Computed values

OH/H2O-terminated AlN(0001) (3:1, one adsorbate on each top Al atom), Si atom (in ClH2Si; bonded to 2 H and Cl, and to O of the surface) of reacted SiH2Cl2 (split into ClH2Si (on O) and Cl (with no bond to the surface)), coverage 1.00 × 10¹⁴ cm⁻² by r2SCAN ΔSCF on r2SCAN+rVV10 geometries (remark: not checked against measurements; the slab has an unscreened polarization field; the surface is metastable, as it has a lower form; other products may be lower) -> Si 2p3/2 core-electron binding energy shift (ΔCEBE) from Si attached to 2 H and 2 Cl in an isolated SiH2Cl2 molecule -2.46 eV, Si 2p3/2 core-level shift excluding final-state screening (vs. Si coordinated to 2 H and 2 Cl in SiH2Cl2 gas) -1.42 eV, relaxation part of the Si 2p3/2 XPS chemical shift relative to silicon bonded to 2 hydrogen and 2 chlorine atoms in gas-phase SiH2Cl2 -1.04 eV
bare Si(100), with buckled dimers (p(2×2)), Si atom (in Cl3Si; bonded to 3 Cl, and to Si of the surface) of the adsorbed product of the step SiCl3* → SiCl2* + Cl* (earlier: Si2Cl6 dissociates at its bond to SiCl3; SiCl3 = trichlorosilyl), coverage 0.85 per nm² by r2SCAN ΔSCF on r2SCAN+rVV10 geometries (remark: not checked against measurements; the product may have lower forms) -> ΔE_B(Si 2p3/2) relative to Si coordinated by 3 Cl and one Si in Si2Cl6 gas -1.81 eV, Si 2p3/2 BE shift due to initial-state effects (ref. Si bound to 3 Cl and Si in Si2Cl6 vapour) -0.05 eV, final-state contribution to the Si 2p3/2 core-level shift relative to Si bonded to 3 Cl and Si in gas-phase Si2Cl6 -1.76 eV
α-cristobalite SiO2(101) with 4.9 single silanols per nm², Si atom (in C5H14OSbSeSi; bonded to 3 C and Se) of the adsorbed product of the step O-Sb(OEt)2* + Se(SiMe3)2 → O-Sb(OEt)(Se(SiMe3))* + SiMe3(OEt) (earlier: Sb(OEt)3 binds at O-H and loses OEt as EtOH), coverage 0.61 per nm² by PBEsol ΔSCF on r2SCAN+rVV10 geometries (remark: not checked against measurements; the product may have lower forms; less sure, as electrons probably drifted into a level that the hole pulls down) -> core-level Si 2p3/2 binding-energy shift (relative to Si bonded to 3 C and Se in gaseous Se(SiMe3)2) 0.01 eV
Ru(0001), with a full layer of H in fcc hollows, Si atom (bonded to 4 H, and to 3 Ru of the surface) of intact adsorbed SiH3, coverage 0.99 per nm² by RPBE ΔSCF on r2SCAN+rVV10 geometries (remark: not checked against measurements; a bond of the surface opens) -> shift in Si 2p3/2 core ionisation energy (binding energy plus adsorbate-free surface work function) relative to silicon attached to 4 H in SiH4 gas -2.27 eV
amorphous Al2O3 with a surface OH density of 7.2 nm⁻², Si atom (bonded to 3 O and C) of intact adsorbed (3-aminopropyl)triethoxysilane, coverage 0.45 × 10¹⁴ cm⁻² by HSE06 ΔSCF on r2SCAN+rVV10 geometries (remark: not checked against measurements; one small patch, and a learned potential made the glass; the surface is metastable, as it has a lower form) -> core-level Si 2p3/2 binding-energy shift (relative to Si bonded to 3 O and C in gaseous APTES) 0.32 eV
pristine (010) facet of β-phase Ga2O3, Si atom (bonded to 3 C and N) of intact adsorbed SiMe3(NMe2), coverage 0.73 × 10¹⁴ cm⁻² by PBEsol ΔSCF on r2SCAN+rVV10 geometries (remark: not checked against measurements; the surface is metastable, as it has a lower form) -> Si 2p3/2 binding energy minus that of Si coordinated by one N and 3 C in gas-phase N-(trimethylsilyl)dimethylamine 1.02 eV
clean m-HfO2(001), Si atom (bonded to 3 C and Cl) of intact adsorbed SiMe3Cl, coverage 0.95 × 10¹⁴ cm⁻² by HSE06 ΔSCF on r2SCAN+rVV10 geometries (remark: not checked against measurements; the surface is metastable, as it has a lower form; at best metastable, as a reacted form is lower; a bond of the surface opens) -> ΔE_B(Si 2p3/2) relative to Si bound to one Cl and 3 C in gaseous (CH3)3SiCl 0.63 eV
hydroxylated (111) surface of bixbyite-type In2O3 with a bridging OH coverage of 3.4 nm⁻², Si atom (in Cl5Si2; bonded to 2 Cl and Si, and to 2 O of the surface) of the adsorbed product of the step O-H* + Si2Cl6 → O-Si(SiCl3)Cl2* + HCl (SiCl3 = trichlorosilyl), coverage 0.56 × 10¹⁴ cm⁻² by r2SCAN ΔSCF on r2SCAN+rVV10 geometries (remark: not checked against measurements; the product may have lower forms) -> ΔE_B(Si 2p3/2) relative to Si coordinated by 3 Cl and one Si in Si2Cl6 gas -2.56 eV, Si 2p3/2 BE shift due to initial-state effects (ref. Si bound to 3 Cl and Si in Si2Cl6 vapour) -1.51 eV, final-state contribution to the Si 2p3/2 core-level shift relative to Si bonded to 3 Cl and Si in gas-phase Si2Cl6 -1.05 eV
structurally distorted (100)-oriented cubic TaN with a bare surface, Si atom (bonded to 3 H and N) of intact adsorbed trisilylamine, coverage 0.65 × 10¹⁴ cm⁻² by RPBE ΔSCF on r2SCAN+rVV10 geometries (remark: not checked against measurements; the thin slab distorts; the surface is metastable, as it has a lower form; the slab is probably too thin, so it may be 0.4 eV off; at best metastable, as a reacted form is lower; a bond of the surface opens) -> ΔBE(Si 2p3/2) vs. Si bonded to 3 H and N in SiH3(NSi2H6)(g) (adsorbate-free surface work function added) -2.33 eV
bare C54-TiSi2(001), Si atom (in Br2Si; bonded to 2 Br, and to 2 Si and 2 Ti of the surface) of reacted SiBr4 (split into Br2Si (on Si and Ti) and 2 × Br (on Ti)), coverage 0.64 per nm² by r2SCAN ΔSCF on r2SCAN+rVV10 geometries (remark: not checked against measurements; the thin slab distorts; the surface is metastable, as it has a lower form; other products may be lower) -> shift in Si 2p3/2 core ionisation energy (binding energy plus adsorbate-free surface work function) relative to silicon attached to 4 Br in SiBr4 gas -5.75 eV, silicon 2p3/2 chemical shift (initial-state part, relative to silicon bonded to 4 Br in SiBr4 vapour, after adding the work function of the surface without adsorbates) -2.65 eV, final-state (FS) term of the Si 2p3/2 CLS (ref. Si bound to 4 Br in SiBr4 gas, adsorbate-free surface WF added) -3.10 eV
bare Ge(100), with buckled dimers (p(2×2)), Si atom (bonded to 3 H and N) of intact adsorbed SiH3(NiPr2), coverage 0.78 per nm² by r2SCAN ΔSCF on r2SCAN+rVV10 geometries (remark: not checked against measurements) -> Si 2p3/2 binding energy shift relative to Si bonded to 3 H and N in gas-phase SiH3(NiPr2) -0.38 eV, initial-state Si 2p3/2 CLS vs. Si bonded to 3 H and N in gas-phase SiH3(NiPr2) 1.71 eV, screening (final-state) component of the Si 2p3/2 XPS shift relative to Si bonded to 3 H and N in free SiH3(NiPr2) molecules -2.09 eV
OH-terminated m-ZrO2(-111) (4.5 bridging OH nm⁻²), Si atom (bonded to 2 H and 2 N, and to O of the surface) of intact adsorbed SiH2(NEt2)2, coverage 0.75 × 10¹⁴ cm⁻² by HSE06 ΔSCF on r2SCAN+rVV10 geometries (remark: not checked against measurements; a bond of the surface opens) -> shift in Si 2p3/2 binding energy from Si bonded to 2 H and 2 N in gas-phase SiH2(NEt2)2 -0.34 eV
(100) surface of Si0.5Ge0.5 with each dimer capped by OH at silicon and H at germanium, the groups alternating sides along the row, Si atom (in Cl5Si2; bonded to 3 Cl and Si) of the adsorbed product of the step O-H* + Si2Cl6 → O-Si(SiCl3)Cl2* + HCl (SiCl3 = trichlorosilyl), coverage 0.82 × 10¹⁴ cm⁻² by PBEsol ΔSCF on r2SCAN+rVV10 geometries (remark: not checked against measurements; one random arrangement of the alloy; the product may have lower forms) -> ΔE_B(Si 2p3/2) relative to Si coordinated by 3 Cl and one Si in Si2Cl6 gas -1.46 eV
clean W(110) surface, Si atom (bonded to N and 3 C) of intact adsorbed SiMe3(NEt2), coverage 0.88 × 10¹⁴ cm⁻² by RPBE ΔSCF on r2SCAN+rVV10 geometries (remark: not checked against measurements; the hole is probably overscreened in this small cell) -> core-level Si 2p3/2 binding-energy shift (relative to Si bonded to N and 3 C in gaseous SiMe3(NEt2), after adding the adsorbate-free surface's work function) 0.24 eV
clean Ta(110) surface, Si atom (in ClSi; bonded to Cl, and to 4 Ta of the surface) of reacted Si2Cl6 (split into ClSi (on Ta), 5 × Cl (on Ta) and Si (on Ta)), coverage 0.81 × 10¹⁴ cm⁻² by RPBE ΔSCF on r2SCAN+rVV10 geometries (remark: not checked against measurements; other products may be lower) -> work-function-corrected Si 2p3/2 BE shift (adsorbate-free surface Φ added) relative to Si bonded to 3 Cl and Si in gas-phase Si2Cl6 -5.30 eV
fluorinated w-ZnO(10-10), 11.9 F nm⁻², Si atom (bonded to 2 N and 2 C) of intact adsorbed SiMe2(NMe2)2, coverage 0.75 × 10¹⁴ cm⁻² by HSE06 ΔSCF on r2SCAN+rVV10 geometries (remark: not checked against measurements; the surface is metastable, as it has a lower form; a bond of the surface opens) -> change in Si 2p3/2 binding energy from that of Si bonded to 2 N and 2 C in bis(dimethylamino)dimethylsilane (BDMADMS) vapour 1.86 eV